LDA on r2SCAN+rVV10 geometries gives a free-standing rhombohedral (R3) HfO2(111) slab with 5 cation layers (indexed on a 5.1 × 5.1 × 5.1 Å cell, with 2 H2O taken up on each face per 44 Å² cell, faces named by its polarization as cut) (remark: not checked against measurements; the film left that phase as it relaxed, and what it became depends on the search; sensitive to the arrangement of H) a vacuum level step across the film (positive-polarization side minus negative-polarization side) of 0.00 eV. rev-vdW-DF2 gives the dissociation of adsorbed CCHCHCHO into adsorbed CCHCHCO and H on W(110) (remark: this method missed its lab check) an activation barrier relative to the adsorbed reactant of 0.35 eV. ωB97X-D3(BJ) gives the reactant complex of the gas-phase protolysis Pt(acac)2 + CH3OH → Pt(CH3O)(acac) + Hacac (singlet; Hacac: acetylacetone (enol), acac: acetylacetonate) a S − ΣS(free reactants) at 298 K, 1 bar of -132.7 J/(mol K) and a net Hirshfeld charge on the first reactant moiety of 0.07 e. DD-RSH-CAM (Thomas-Fermi range) predicts that a-InSnO_x (In:Sn = 9:1) (remark: a learned potential made the glass; not checked against measurements; this method's gaps are too wide, to judge by measurements on In-Ga-Zn oxides; larger cells give narrower gaps) has a theoretical band gap including tail states of 3.24 eV. HSE06 on r2SCAN+rVV10 geometries gives wurtzite AlN with Zn on 6.25% of the cation sites and compensating vacancies on 2.08% of the N sites (stress-free, one quasi-random Al45Zn3N47 cell, uniform polarization reversal through the layered hexagonal structure) (remark: not checked against measurements) a ferroelectric switching barrier of 193.5 meV per formula unit. ωB97M-V/SMD//B3LYP-D4 gives Ti-O bond breaking by HF2⁻(aq) in TiO2 modeled as a Ti(OH)3-OTi(OH)3 cluster (3 further explicit waters, etchant at 1 mol/L, a path on which the metal first binds the new group) (remark: this method missed its lab check; the metal has fewer neighbors than in many solids, so may react far more easily than its film; the metal may hold too few waters; ωB97M-V's barriers on metals are below measured ones; forms with a further bridge, which can be much lower, were left out) a gas-phase electronic term ΔE‡_gas of the Gibbs energy of activation at 25 °C of 72.1 kJ mol⁻¹, a continuum solvation contribution to ΔG‡ at 25 °C of -23.1 kJ mol⁻¹, a zero-point energy contribution to the Gibbs free energy of activation at 25 °C of -4.8 kJ mol⁻¹, a thermal contribution to the activation enthalpy (excluding zero-point energy) at 25 °C of -5.3 kJ mol⁻¹ and a −TΔS contribution to ΔG‡ at 25 °C of 11.1 kJ mol⁻¹. ωB97M-V//ωB97X-D3(BJ) predicts that the gas-phase EI fragmentation NbO2Br + e⁻ → [NbOBr]⁺ + O + 2e⁻ (remark: not checked against measurements) has a reaction threshold energy from thermochemistry at 0 K of 14.42 eV. r²SCAN gives a Zn atom (bonded to 4 O; 3.86 Å from the defect) at an O vacancy (charge +2; the missing O was bonded to 4 Zn; nearest metals Zn at 2.4 Å, Zn at 2.5 Å, Zn at 2.5 Å, Zn at 2.7 Å and Zn at 3.6 Å) in a-Ga-Zn-O (cation ratio Ga:Zn = 1:5) (remark: such values missed their lab check; a learned potential made the glass) a ⁶⁷Zn C_Q of 23.0 MHz and an asymmetry parameter η of the electric field gradient tensor of 0.43. rev-vdW-DF2 on r2SCAN+rVV10 geometries predicts that the reaction Si-Si + H2O → Si-OH + H-Si of one molecule with one Si-Si bond in SiOₓ (amorphous, x = 1.75, cell formula Si40O70) (at the bond with the lowest transition state found) (remark: barely checked against measurements; the glass is a bond-switching model; probably about 0.2 eV too low, to judge by coupled cluster on molecules) has a reaction barrier measured from the molecule's most stable state beside the bond of 1.99 eV. rev-vdW-DF2 gives Cl_Si in RhSi(011) (MnP type, Si termination, depth 2.6 Å) (axes b < a < c) (remark: this method missed its lab check on pure metals) a formation energy of substitutional Cl on the Si site relative to HCl(g) − 1/2 H2(g) and Si(s) of 3.93 eV and a segregation energy E_seg with respect to the same type of site at a depth of 4.2 Å (negative if this site is favoured) of 0.60 eV. r2SCAN+rVV10//rev-vdW-DF2 predicts that an adlayer of C6H6 on Mo(321) (1.67 nm² cell) (remark: not checked against measurements) has an average binding energy per adsorbate at 0.6 per nm², with negative meaning bound of -2.84 eV, an average binding energy per adsorbate at 1.2 per nm², with negative meaning bound of -2.82 eV, an average binding energy per adsorbate at 1.8 per nm², with negative meaning bound of -2.81 eV and an average binding energy per adsorbate at 2.4 per nm², with negative meaning bound of -2.63 eV. rev-vdW-DF2 gives the band of the antisymmetric C-H stretch of CH3 bonded to N (the lower in wavenumber of 2 such; 2 modes per cell) at the reacting site after the step O-H* + SiMe2(NMe2)2 → O-SiMe2(NMe2)* + HNMe2 on (101)-oriented alpha-cristobalite SiO2 with 4.9 Q3 Si-OH surface sites per nm² (1.6 nm² cell) (remark: not checked against measurements; the product may have lower forms) an infrared intensity per cell for polarization perpendicular to the surface of 11 km/mol. RPBE//r2SCAN+rVV10 predicts that the reaction SiH3CH3(g) → SiH2CH3* + H* (dissociative adsorption) at facing atoms of two dimer rows (bare Si and bare Si) on clean Si(001)-(2×1) (2.36 nm² cell) (remark: not checked against measurements; a state with two lone dangling bonds may have a lower, spin-polarized form) has an energy of reaction, from isolated reactants to product of -1.26 eV. GGA-PBEsol predicts that the (221)[1-10] Σ9 symmetric tilt grain boundary in fcc iridium (remark: the same calculation in r2SCAN missed its lab check) has a σGB (grain boundary energy) of 1.424 J m⁻². transition-state theory on ωB97M-V//r2SCAN+rVV10 gives the reaction C7H5O2* + H* → PhCOOH at a full inhibitor layer of benzoic acid (bound by PhCOOH + NH2* → C7H5O2* + NH3; 4.3 per nm²) on a-Si3N4 with an areal density of 4.3 per nm² for NH2 and 4.3 per nm² for NH (1.16 nm² cell) (remark: r2SCAN+rVV10 missed its lab check on layers' densities and losses; its edge-sharing tetrahedra may be unusually reactive; one patch of a glass that a learned potential made; other bonds change too; the saddle may be that of another motion; the slab has a lower form) a log10(k_−1/s⁻¹) for the reverse step at 250 °C of 12.5. LAK on r2SCAN geometries predicts that an O atom (bonded to 5 Zn at 1.90 to 2.29 Å) in a-In-Zn-O (cation ratio In:Zn = 1:5) (defect-free, quenched sample 2) (remark: such values missed their lab check; a learned potential made the glass) has a nuclear quadrupole coupling constant C_Q of ¹⁷O of 1.26 MHz. PBEsol ΔSCF on r2SCAN+rVV10 geometries predicts that an F atom (bonded to 2 Al of the surface) of reacted WF6 (split into F5W (on Al and Ni) and F (on Al)) on bare NiAl(110) surface (coverage 1.08 per nm²) (remark: its lab check passed, but had no case like this; other products may be lower) has a F 1s binding energy (referenced to the Fermi level, calibrated to one measured line) of 684.95 eV. r2SCAN+rVV10 predicts that AlMe2Cl on the clean (111) surface of copper (coverage 1.14 per nm², intact) has a shortest interfacial Al-Cu bond, adsorbate Al to substrate Cu of 2.63 Å, a shortest interfacial Cl-Cu bond, adsorbate Cl to substrate Cu of 2.39 Å, a maximum change in Al–Cl bond length upon adsorption of 0.164 Å and a maximum change in Al–C bond length upon adsorption of 0.034 Å. scalar-relativistic r2SCAN predicts that a neutral B atom interacting with a neutral O atom in vacuum (lowest electronic state found, head-on collision, by centre-of-mass energy) (remark: not checked against measurements) has a minimum approach distance at an energy of 1 eV of 0.880 Å, a minimum approach distance at an energy of 3 eV of 0.859 Å, a minimum approach distance at an energy of 10 eV of 0.801 Å, a minimum approach distance at an energy of 30 eV of 0.701 Å, a minimum approach distance at an energy of 100 eV of 0.539 Å and a minimum approach distance at an energy of 300 eV of 0.3493 Å. r2SCAN-D4//ωB97X-D3(BJ) gives the gas-phase ion-pair dissociation e⁻ + GaFI → GaF⁺ + I⁻ + e⁻ (remark: not checked against measurements) a reaction threshold energy from thermochemistry at 0 K of 8.46 eV. r2SCAN+rVV10 gives La-substituted wurtzite Al0.75Sc0.25N (16.7% cation-site substitution) ((0001) film at +1% biaxial strain, one quasi-random Al28Sc12La8N48 cell) (remark: the same calculation in HSE06 missed its lab check) a theoretical energy band gap (counting any defect levels) of 2.51 eV. LDA on r2SCAN+rVV10 geometries gives an Si_Hf–V_O pair at the 180° domain wall lying in the (010) plane of the polar o-phase (Pca2₁) of Hf0.5Zr0.5O2 (with the tetragonal pattern reversed and the polar layers in register, which is locally Pbca, cations ordered in planes that alternate along c, charge 0, defect at (0, 0, 0) and (0.25, -0.25, -0.25) of the non-polar parent's cell, 3-fold O site, one defect per 53 Å² of wall, wall moving with oxygen crossing the cation plane) (remark: not checked against measurements; the defect partly reverses its neighbours; a lower path may be missing; an upper bound) a domain-wall step barrier through the defect, easier direction of 0.347 eV, a ΔE‡ of the domain-wall step through the defect, harder direction of 0.786 eV, an overall activation energy for the domain wall to cross the defect, easier direction of 1.466 eV and an overall barrier to wall passage through the defect, higher-barrier direction of 1.487 eV. r²SCAN predicts that substitutional aluminum on an tantalum site in a-Ta50Si20N30 (mean over sites) (remark: not checked against measurements; a learned potential made the glass; some hops end in hardly any well; sites were chosen for an easy hop of the host's atom) has an energy barrier for hopping into an adjacent Ta vacancy of 0.62 eV and a difference in vacancy-mediated diffusion activation energy from Ta self-diffusion, taken as barrier difference less vacancy binding energy of -1.58 eV. r2SCAN+rVV10 predicts that wurtzite Al0.75Sc0.25N with Zn on 8.33% of the cation sites and O on 8.33% of the anion sites (stress-free, one quasi-random Al32Sc12Zn4N44O4 cell) (remark: not checked against measurements) has a lattice constant a of 3.227 Å and a c-axis lattice parameter of 5.016 Å.